Ti4GaC2S (space group P-6m2), neutral Ti vacancy (site 1 of 2), 32-atom cell, from the pure elements
functional: PET-OMat-S (machine-learned potential)
defect formation energy: 4.51 eV

MgAu$_{8}$Ga$_{2}$ (space group P$\bar{1}$), neutral Ga$_{\mathrm{Au}}$ defect (site 4 of 4), 33-atom supercell, elemental reference states
functional: r²SCAN
defect formation energy: 0.27 eV

W$_{3}$Mo$_{2}$S$_{5}$Se$_{5}$ (space group Cm), neutral S$_{\mathrm{Se}}$ defect (site 2 of 5), 30-atom supercell, elemental reference states
functional: HSE06+D3(BJ)
remark: doubtful: it includes the strain energy of another functional's geometry
defect formation energy: -0.33 eV

Y$_{8}$Si$_{5}$As (space group I$\bar{4}$), neutral As$_{\mathrm{Si}}$ defect (site 1 of 2), 28-atom supercell, elemental reference states
functional: PET-MAD-S 1.6 (machine-learned potential)
defect formation energy: -1.67 eV

In$_{2}$Ga$_{2}$Al$_{3}$Sb$_{7}$ (space group P1), neutral V$_{\mathrm{In}}$ defect (site 1 of 2), 28-atom supercell, elemental reference states
functional: PBEsol
defect formation energy: 2.27 eV

Pt$_{2}$NiCu$_{9}$ (space group Cmmm), neutral V$_{\mathrm{Cu}}$ defect (site 3 of 4), 24-atom supercell, elemental reference states
functional: PBEsol
defect formation energy: 1.57 eV

Cd$_{5}$HgSSe$_{5}$ (space group R3), neutral Cd$_{\mathrm{i}}$ defect, 24-atom supercell, elemental reference states
functional: LDA
remark: doubtful: it includes the strain energy of another functional's geometry
defect formation energy: 0.44 eV

Pb$_{3}$SnSe$_{4}$ (space group I4/mmm), neutral Li$_{\mathrm{i}}$ defect, 32-atom supercell, elemental reference states
functional: HSE06
defect formation energy: -0.36 eV